DFT results

With transition-state theory on r²SCAN+rVV10, we obtain for the reaction [C4H9S]* + HfCp2Cl2 → Cl* + [C4H9S]Hf(C5H5)2Cl (HfCp2Cl2 = dichlorobis(cyclopentadienyl)hafnium) at a full inhibitor layer of butanethiol (bound by BuSH → C4H9S* + ½ H2; 6.1 per nm²) on bare W(110) slab (1.48 nm² cell, gas at 10 Pa) (remark: not checked against measurements; an inhibitor lifts off the surface, over an unknown barrier; from a constrained structure, not a true saddle; with estimated vibrations) an activation energy of the reaction from the adsorbed state, from the local Arrhenius slope at 250 °C of 5.95 eV, a log10 of the prefactor of the reaction from the adsorbed state in s⁻¹ at 250 °C of 12.0, a log10 k_fwd (k_fwd in s⁻¹, adsorbed reactant) at 250 °C of -45.3 and a log10 of the probability of reaction per gas-surface collision at 250 °C of -60.4.
Calculations on the reaction N-H* + MoF6 → N-MoF5* + HF on θ-TaN(0001) with every next-layer N site taken by NH (0.89 nm² cell) with RPBE//r²SCAN+rVV10 (remark: not checked against measurements; its electronic state is in doubt) yield a reaction energy before product desorption, relative to the separated reactants of 0.28 eV, an E(separated products) − E(separated reactants) of 0.04 eV and a gaseous product desorption energy of -0.24 eV.
Calculations on the reaction O-[C4H12NSi]* + Hf(OiPr)4 → O-Hf(OiPr)3* + [C4H12NSi]OiPr (Hf(OiPr)4 = tetraisopropoxohafnium) at a full inhibitor layer of bis(dimethylamino)dimethylsilane (bound by SiMe2(NMe2)2 + H* → SiC4H12N* + C2H7N; 1.7 per nm²) on non-crystalline HfO2 with 6.7 surface OH groups per square nanometer (1.19 nm² cell, gas at 10 Pa) with transition-state theory on ωB97M-V//r²SCAN+rVV10 (remark: not checked against measurements; crowded by its periodic images; one patch of a glass that a learned potential made; with estimated vibrations) yield a log10 k_fwd (k_fwd in s⁻¹, adsorbed reactant) at 250 °C of -5.7.
With optB88-vdW//r²SCAN+rVV10, we obtain for the reaction Ge-H* + MoOCl4 → Ge-Cl* + MoHOCl3 on Si0.5Ge0.5(100)-2×1 surface with one hydrogen atom bonded to each end of every dimer (1.22 nm² cell) (remark: r2SCAN+rVV10 missed its lab check on barriers; an electron probably moves on adsorption; one random arrangement of the alloy) an E_a from the adsorbed state of 0.80 eV.
With r²SCAN+rVV10, we obtain for trihydrido(trimethylamine)aluminium adsorbed on a full inhibitor layer of (dimethylamino)trimethylsilane (bound by SiMe3(NMe2) + H* → SiC3H9* + C2H7N; 0.7 per nm²) on methylated a-SiO2 representing SiOCH, with surface densities of 2.8 nm⁻² for Si-CH3 and 1.4 nm⁻² for OH (1.45 nm² cell) (remark: one patch of a glass that a learned potential made; the slab may have a lower form) a nearest-neighbor distance from the molecule's H to surface Si of 3.00 Å, a height of the precursor Al atom above the topmost heavy atom of the undisturbed layer of -0.1 Å and a Bader charge of the adsorbate of 0.01 e.
With transition-state theory on rev-vdW-DF2//r²SCAN+rVV10, we obtain for the reaction [C6H5N]H* + AlHMe2 → [C6H5N]AlHMe* + CH4 (AlHMe2 = hydridodimethylaluminium) at a full inhibitor layer of aniline (bound by aniline → C6H6N* + ½ H2; 4.5 per nm²) on clean TiN(100) (1.78 nm² cell, gas at 10 Pa) (remark: not checked against measurements; from a constrained structure, not a true saddle; the top may be a constrained point on the way into the layer; with estimated vibrations) a log10 k_fwd (k_fwd in s⁻¹, adsorbed reactant) at 250 °C of 1.7, a log10 of the back-reaction rate constant in s⁻¹ at 250 °C of -2.5 and a log10 of the probability of reaction per gas-surface collision at 250 °C of -13.6.
With transition-state theory on ωB97M-V//r²SCAN+rVV10, we obtain for HfCl4 adsorbed on a full inhibitor layer of butylphosphonic acid (bound by BuPO3H2 + OH* → PC4H10O3* + H2O; 1.4 per nm²) on amorphous WO3 with 4.1 OH/nm² (model of the native oxide on W) (1.46 nm² cell) (remark: not checked against measurements; one patch of a glass that a learned potential made; the adsorbed precursor has a lower state, perhaps behind a barrier; with estimated vibrations) an Arrhenius parameter E_a of molecular desorption at 250 °C of 1.18 eV, a base-10 logarithm of the rate constant for desorption of the intact molecule in s⁻¹ at 150 °C of 3.3, a base-10 logarithm of the rate constant for desorption of the intact molecule in s⁻¹ at 250 °C of 6.0 and a base-10 logarithm of the rate constant for desorption of the intact molecule in s⁻¹ at 350 °C of 7.9.
With transition-state theory on r²SCAN+rVV10, we obtain for TiBr4 adsorbed on a full inhibitor layer of aniline (bound by aniline → C6H6N* + ½ H2; 5.4 per nm²) on bare Cu(111) (1.48 nm² cell, gas at 10 Pa) (remark: not checked against measurements; with estimated vibrations) a log₁₀ of the equilibrium fractional surface coverage of the undissociated molecule at 400 °C, reactions excluded of -10.7.
With transition-state theory on rev-vdW-DF2//r²SCAN+rVV10, we obtain for tetrakis(dimethylamido)hafnium adsorbed on a full inhibitor layer of butyl(dimethylamino)dimethylsilane (bound by SiMe2(nBu)(NMe2) → SiC8H20N* + ½ H2; 1.9 per nm²), less one molecule per cell, on bare Ru(0001) slab (1.57 nm² cell) (remark: not checked against measurements; the inhibitors move aside, over an unknown barrier; with estimated vibrations) an Arrhenius parameter E_a of molecular desorption at 250 °C of 1.85 eV, a base-10 logarithm of the rate constant for desorption of the intact molecule in s⁻¹ at 150 °C of 1.6, a base-10 logarithm of the rate constant for desorption of the intact molecule in s⁻¹ at 250 °C of 5.8 and a base-10 logarithm of the rate constant for desorption of the intact molecule in s⁻¹ at 350 °C of 8.6.
With HSE06-D3(BJ)//r²SCAN+rVV10, we obtain for the reaction O-H* + MoCl5 → O-MoCl4* + HCl at a full inhibitor layer of trimethoxy(propyl)silane (bound by Si(nPr)(OMe)3 + H* → SiC5H13O2* + CH4O; 1.6 per nm²) on non-crystalline Ta2O5 with 4.7 surface OH groups per square nanometer (1.27 nm² cell) (remark: not checked against measurements; one patch of a glass that a learned potential made; the slab has a lower form) an apparent barrier (transition state vs. separated reactants) of 0.01 eV, an E_a from the adsorbed state of 1.31 eV, a transition-state energy difference between the inhibited and uninhibited surfaces (inhibited − uninhibited, each at its best site) of 2.46 eV and an E(separated products) − E(separated reactants) of -0.51 eV.
Calculations on the reaction [C8H17O3P]H* + MoO2Cl2 → [C8H17O3P]MoOCl2(OH)* at a full inhibitor layer of octylphosphonic acid (bound by OctPO3H2 → PC8H18O3* + ½ H2; 5.9 per nm²), less one molecule per cell, on bare Mo(110) slab (1.54 nm² cell, gas at 10 Pa) with transition-state theory on r²SCAN+rVV10 (remark: not checked against measurements; an unconfirmed saddle; other bonds change too; the reference layer relaxed to a lower form; with estimated vibrations) yield a log10 of the prefactor of the reaction from the adsorbed state in s⁻¹ at 400 °C of 11.5 and a log10 k_fwd (k_fwd in s⁻¹, adsorbed reactant) at 400 °C of 6.3.
Calculations on the reaction MoO2Cl2 → MoO2Cl* + Cl* at a full inhibitor layer of (dimethylamino)trimethylsilane (bound by SiMe3(NMe2) → SiC5H14N* + ½ H2; 2.0 per nm²) on bare tetragonal W2N(001), of the β-Mo2N type (1.46 nm² cell, gas at 10 Pa) with transition-state theory on rev-vdW-DF2//r²SCAN+rVV10 (remark: not checked against measurements; from a constrained structure, not a true saddle; its electronic state is in doubt; the product can fall back, so it assumes a further step that takes 1 s; the slab has a lower form; with estimated vibrations) yield a log10 of the net turnover frequency in s⁻¹ at 250 °C, neglecting competing reactions of -1.4, a log10 of the net turnover frequency in s⁻¹ at 400 °C, neglecting competing reactions of -0.9 and a log10 of the net turnover frequency in s⁻¹ at 550 °C, neglecting competing reactions of -0.6.
With optB88-vdW//r²SCAN+rVV10, we obtain for the reaction MoO2Cl2 → MoO2Cl* + Cl* at a full inhibitor layer of bis(dimethylamino)dimethylsilane (bound by SiMe2(NMe2)2 → SiC4H12N* + C2H6N*; 1.3 per nm²) on clean C54-TiSi2(001) surface (1.57 nm² cell) (remark: not checked against measurements; the slab has a lower form) a reaction energy before product desorption, relative to the separated reactants of -5.38 eV.
Calculations on H2 adsorbed on β-Si3N4(0001) with 6.0 OH and 6.0 NH per nm², carrying the product of Mo(cht)(CO)3 → Mo(cht)(CO)2* + CO (1.50 nm² cell, gas at 10 Pa) with transition-state theory on optB88-vdW//r²SCAN+rVV10 (remark: not checked against measurements; the precursor's own reaction is doubtful; the slab has a lower form) yield a log₁₀ of the equilibrium fractional surface coverage of the undissociated molecule at 250 °C, reactions excluded of -7.4.
With rev-vdW-DF2//r²SCAN+rVV10, we obtain for the reaction O-H* + HfCl4 → O-HfCl3* + HCl on hydroxylated rutile SnO2(110) surface, terminal OH density 4.7 nm⁻² and bridging OH density 4.7 nm⁻² (1.29 nm² cell) (remark: r2SCAN+rVV10 missed its lab check on barriers; sensitive to the slab's thickness) an E_a from the adsorbed state of 0.74 eV and an apparent barrier (transition state vs. separated reactants) of -0.68 eV.
Calculations on bis(cyclopentadienyl)ruthenium adsorbed on hydroxylated wz-ZnO(0001) slab with a bridging OH surface density of 5.6 nm⁻² (1.08 nm² cell) with transition-state theory on r²SCAN+rVV10 (remark: not checked against measurements; the polar slab has an unscreened field) yield an Arrhenius parameter E_a of molecular desorption at 250 °C of 0.71 eV, a log10 of the frequency factor for molecular desorption in s⁻¹ at 250 °C of 16.1, a base-10 logarithm of the rate constant for desorption of the intact molecule in s⁻¹ at 150 °C of 7.7, a base-10 logarithm of the rate constant for desorption of the intact molecule in s⁻¹ at 250 °C of 9.3, a base-10 logarithm of the rate constant for desorption of the intact molecule in s⁻¹ at 350 °C of 10.4 and a base-10 logarithm of the rate constant for desorption of the intact molecule in s⁻¹ at 450 °C of 11.1.